{"formula": "UCuAsN", "sg": "P4/nmm, no. 129", "xc": "r²SCAN", "C_abs/V of a small sphere in water (400–700 nm) [μm²/μm³]": 17, "C_abs/V of a small sphere in water (700–1350 nm) [μm²/μm³]": 3.8}
{"formula": "CsK2TlBr4", "sg": "P2/m, no. 10", "xc": "r2SCAN+rVV10", "nearest-neighbour K–Br distance [angstrom]": 3.23, "nearest-neighbour Tl–Br distance [angstrom]": 3.39, "nearest-neighbour Cs–Br distance [angstrom]": 3.49}